1. VTaC2 (No. 123), (1 1 0) slab, 8.6 Å film: WC work function 3.86 eV
2. Mg2ZnO3 (P2/m), neutral Mg vacancy (site 1 of 3), 24-atom cell: LDA (remark: doubtful: the moment doesn't fit the electron count, so bands are partly filled on this k-mesh) net spin moment of the cell 0.729 μB, largest spin moment on one atom 0.083 μB
3. NaCl-type cadmium(II) telluride, (1 1 0) slab, 12.9 Å film: PBE mean distance to the nearest neighbour 2.918 Å, distance between the film's outermost nuclei 11.20 Å, shortest distance between two atoms 2.877 Å
4. WCoSi (No. 62): PBEsol density of states within about 0.4 eV of the Fermi level 0.692 states/eV per atom
5. D022 VPt3 (No. 139), (1 0 0) slab, 3.8 Å film: PBEsol surface energy 2.49 J/m²
6. Ni2HfTiO6 (No. 146), Fe_Ni defect (site 1 of 2), 1 in 8: PBEsol lattice constant a 5.138 Å, lattice constant c 13.53 Å, mean distance from the doped site to its 6 nearest neighbours 1.977 Å, change in volume per atom -0.577 %
7. TaNbV2O10 (No. 6): PBE highest zone-centre vibration of the computed cell 1004 cm⁻¹
8. wurtzite zinc monosulfide (No. 186), (11-20) slab, 5.7 Å film: PBEsol ionization potential 6.22 eV [lab value: ZnS (phase not stated): ionisation energy = 7.6 eV]
9. Li4Cd2SnPd (No. 123): PBEsol volume 16.3 Å³ per atom
10. HfWCN (No. 156), (11-20) slab, 7.4 Å film: LDA work function 4.00 eV
11. CuZnSSe (No. 156), (11-20) slab, 7.6 Å film: PBE mean distance to the nearest neighbour 2.292 Å, distance between the film's outermost nuclei 6.087 Å, shortest distance between two atoms 2.204 Å
12. LaCo2Ge2 (No. 139), Bi_Ge defect, 25% Bi: r2SCAN density of states within about 0.4 eV of the Fermi level 0.702 states/eV per atom, spin polarisation near the Fermi level -30.59 %, net spin moment of the cell 4.532 μB, largest spin moment on one atom 1.175 μB
13. B2 MgY (No. 221), La_Y defect, 1 in 16: r2SCAN lattice constant a 3.820 Å, mean distance from the doped site to its 8 nearest neighbours 3.352 Å, change in volume per atom 0.753 %
14. PbSnS2 (No. 11): LDA (VWN) (remark: doubtful: the cells may differ in a second way, such as a distortion that only some of them made, so their differences needn't come from the stated change) theoretical band gap 0.58 eV [lab value: PbSnS2 (Pnma): optical gap = 1.05 eV]
15. rock salt strontium monosulfide (No. 225): PBE mean electronic relative permittivity 4.651, long-wavelength refractive index (mean over directions) 2.157, birefringence (extraordinary less ordinary index) 0.000 [lab value: electronic permittivity = 4.4 (rock-salt), refractive index = 2.11 (at 590 nm)]
16. ZrCuSiAs (No. 129), (1 0 0) slab, 5.5 Å film: PBEsol mean distance to the nearest neighbour 2.513 Å, distance between the film's outermost nuclei 3.980 Å, shortest distance between two atoms 2.400 Å